{"compound": "hydroxylated α-cristobalite SiO2(101) (single silanols, 4.9 OH/nm²)", "system": "band of the antisymmetric deformation of CH3 bonded to O (6 modes per cell) at the reacting site before the step O-Hf(OMe)3* → O-HfH(OMe)2* + H2C=O (earlier: Hf(OMe)4 monomer binds at O-H and loses OMe as MeOH), 1.6 nm² cell", "method": "rev-vdW-DF2", "remark": "such values missed their lab check in r2SCAN+rVV10", "harmonic wavenumber (intensity-weighted mean) [cm-1]": 1442}
{"compound": "H/Si(111) (H-capped everywhere but the reacting site)", "system": "band of the symmetric Si-H stretch of SiH3 bonded to Si (2 modes per cell) at the reacting site after the step Si2H6(g) → SiH3* + SiH3* (at two neighbouring top atoms (bare Si and bare Si)), 1.2 nm² cell", "method": "r2SCAN+rVV10", "remark": "the product may have lower forms", "harmonic wavenumber (intensity-weighted mean) [cm-1]": 2200, "anharmonic wavenumber (Morse estimate) [cm-1]": 2123, "harmonic wavenumber with D in place of H [cm-1]": 1565}
{"compound": "clean Ru(0001)", "system": "band of the symmetric B-Cl stretch of Cl bonded to B and Ru (mixed with the Ru-B stretch of B bonded to two Cl and three Ru; one mode per cell) at the reacting site after the step BCl3 → BCl2* + Cl*, 1.0 nm² cell", "method": "DFT-PBEsol", "remark": "such values missed their lab check in r2SCAN+rVV10; the product may have lower forms", "harmonic wavenumber [cm-1]": 309}
{"compound": "hydroxylated m-HfO2(-111) with 2.3 terminal and 2.3 bridging OH groups per nm²", "system": "band of the bend of OH bonded to two Hf (the higher in wavenumber of 2 such; one mode per cell) at the reacting site before the step OH* + MeSO3H → O3SMe* + H2O, 1.3 nm² cell", "method": "r2SCAN+rVV10", "remark": "such values missed their lab check in r2SCAN+rVV10", "harmonic wavenumber [cm-1]": 1088, "harmonic wavenumber with D in place of H [cm-1]": 789}
{"compound": "clean Mo(110)", "system": "band of the C-O stretch of O bonded to C and two Mo (the higher in wavenumber of 2 such; one mode per cell) at the reacting site after the step W(CO)6 → W(CO)5* + CO*, 1.1 nm² cell", "method": "r2SCAN+rVV10", "remark": "such values missed their lab check in r2SCAN+rVV10; the product may have lower forms", "harmonic wavenumber [cm-1]": 1371}
{"compound": "clean Au(111)", "system": "band of the rock of CH3 bonded to N (the highest in wavenumber of 4 such; one mode per cell) at the reacting site after the step SiMe3(NMe2) → SiMe3* + NMe2*, 1.2 nm² cell", "method": "rev-vdW-DF2", "remark": "such values missed their lab check in r2SCAN+rVV10; the real surface's full reconstruction is left out; the product may have lower forms", "harmonic wavenumber [cm-1]": 1164}
{"compound": "clean alpha-Al2O3 (0001)", "system": "band of the umbrella of CH3 bonded to N (3 modes per cell) at the reacting site after the step SiMe2(NMe2)2 → SiMe2(NMe2)* + NMe2*, 1.4 nm² cell", "method": "DFT-PBEsol", "remark": "such values missed their lab check in r2SCAN+rVV10; other bonds also changed, which the equation doesn't show; the product may have lower forms", "harmonic wavenumber (intensity-weighted mean) [cm-1]": 1367}
{"compound": "hydroxylated (0001) face of La2O3 in the hexagonal phase with an areal density of 10.0 OH per nm²", "system": "band of the Hf-O stretch of O bonded to Hf and three La (mixed with the La-O stretch of O bonded to Hf and three La; one mode per cell) at the reacting site after the step O-H* + HfCl4 → O-HfCl3* + HCl, 1.2 nm² cell", "method": "rev-vdW-DF2", "remark": "such values missed their lab check in r2SCAN+rVV10; one of several forms of this termination; the product may have lower forms", "harmonic wavenumber [cm-1]": 636}
{"compound": "wurtzite gallium nitride", "space_group": "P6_3mc, no. 186", "system": "O_i center, charge -2, C3v symmetry, local vibrational mode: the 2nd highest of 3 found about its light atoms, in a phonon gap", "method": "RPBE at r2SCAN's lattice", "remark": "its lab check passed, but had no case like this", "harmonic wavenumber [cm-1]": 416}
{"compound": "zinc-blende indium phosphide", "space_group": "F-43m, no. 216", "system": "(O_P + P_In) complex, charge +3, C3v symmetry, local vibrational mode: the highest of 5 found about its light atoms, mainly a stretch of P-O", "method": "PBEsol at r2SCAN's lattice", "harmonic wavenumber (64-site cell, one k-point) [cm-1]": 1067}
{"compound": "wurtzite zinc oxide", "space_group": "P6_3mc, no. 186", "system": "(N_O + V_Zn) complex, charge -2, Cs symmetry, local vibrational mode: the 2nd highest of 3, mainly a stretch of Zn-N", "method": "HSE06 at r2SCAN's lattice", "remark": "its lab check passed, but had no case like this", "harmonic wavenumber [cm-1]": 647}
{"compound": "Ir(111), with a quarter layer of O in fcc hollows (2×2)", "system": "band of the antisymmetric C-H stretch of CH2 bonded to C and Ir (one mode per cell) at the reacting site after the step Pt(MeCp)Me3 → C9H15Pt* + H* (Pt(MeCp)Me3 dissociates at a C-H bond of the ring's methyl), 1.0 nm² cell", "method": "rev-vdW-DF2", "remark": "such values missed their lab check in r2SCAN+rVV10; the product may have lower forms", "harmonic wavenumber [cm-1]": 3017}